Computed values

transition-state theory on PBEsol with r²SCAN+rVV10's prefactor predicts that As_1 on clean InAs(110) (remark: the same calculation in r2SCAN+rVV10 missed its lab check on barriers) has a per-path rate constant for hopping in the direction with the second-lowest barrier at 25 °C of 0.0061 s⁻¹, a per-path rate constant for hopping in the direction with the second-lowest barrier at 100 °C of 5.9 s⁻¹, a per-path rate constant for hopping in the direction with the second-lowest barrier at 250 °C of 15000 s⁻¹ and a per-path rate constant for hopping in the direction with the second-lowest barrier at 400 °C of 1.1e+06 s⁻¹.

ωB97X-D3(BJ) gives gaseous TaClBr3 (name: tribromochlorotantalum) a Hirshfeld charge on Ta of 0.46 e, a Hirshfeld charge on Cl of -0.13 e, a charge on each bromine atom by Hirshfeld partitioning of -0.11 e, an integrated spin density on the Ta atom (Hirshfeld partitioning) of 0.77, an integrated spin density on the Cl atom (Hirshfeld partitioning) of 0.05 and a Hirshfeld spin population on each Br atom of 0.06.

ωB97X-D3(BJ) gives gaseous Mo(O)H⁻ (quintet, anion of: hydridooxomolybdenum) (remark: a ground state's spin is unsure) a harmonic normal-mode frequency no. 1 of 3 counted from the lowest of 523 cm⁻¹, a harmonic normal-mode frequency no. 2 of 3 counted from the lowest of 906 cm⁻¹ and a harmonic normal-mode frequency no. 3 of 3 counted from the lowest of 1585 cm⁻¹.

ωB97M-V/SMD//B3LYP-D4 with no outer waters and a literature proton hydration energy predicts that H⁺ release from C6H9NO6 forming C6H8NO6⁻ in aqueous medium (ligand, in any protonation state: nitrilotriacetate) (remark: this method missed its lab check; the method's mean absolute error on like measurements is 3.0 log units) has an acid dissociation constant (pKa) at 25 °C of 1.1 and a ΔrG⦵(25 °C) of 6.4 kJ mol⁻¹.

r²SCAN gives an O atom (neighbours Zn at 1.87 Å (which has 4 O), In at 2.03 Å (4 O), In at 2.08 Å (5 O)) in low-density amorphous structure of InGaZnO4 at 5.53 grams per cubic centimetre (sample 6, generated by quenching, no defect introduced) (remark: not checked against measurements; a learned potential made the glass) an initial-state chemical shift of the O 1s binding energy from its mean in the defect-free film of 0.08 eV.

scalar-relativistic ωB97M-V predicts that the Al + Pd system (two neutral atoms in free space) (lowest-energy spin-unrestricted solution found) (remark: unlike r2SCAN's) has a number of excess majority-spin electrons at a distance of 0.35 Å of 1 and a number of excess majority-spin electrons at a distance of 0.7 Å of 1.

RPBE-D3(0) on r²SCAN+rVV10 geometries gives a single hydrogen atom on a perfect, unsupported monolayer of hexagonal BN (at the TS for diffusion through the layer) (remark: bonds of the sheet break open) a total magnetic moment μ_tot (spin contribution) of 1 Bohr magnetons.

r²SCAN+rVV10 predicts that the reaction Mo(MeCp)(CO)2(NO) → Mo(MeCp)(CO)(NO)* + CO (Mo(MeCp)(CO)2(NO) = dicarbonyl(methylcyclopentadienyl)(nitrosyl)molybdenum) at a full inhibitor layer of (dimethylamino)trimethylsilane (bound by SiMe3(NMe2) + H* → SiC3H9* + C2H7N; 2.7 per nm²), less one molecule per cell, on OH-terminated amorphous Al2O3 (7.2 OH nm⁻²) (lateral cell area: 1.11 nm²) (remark: not checked against measurements; from a constrained structure, not a true saddle; one patch of a glass that a learned potential made; the slab has a lower form; the true top may be higher) has an ETS relative to the separated reactants of -0.10 eV, an ETS − EIS, with the adsorbed state as initial state (IS) of 0.76 eV and a transition-state destabilization by the inhibitor (positive if raised), inhibited minus uninhibited surface at their respective best sites of -0.20 eV.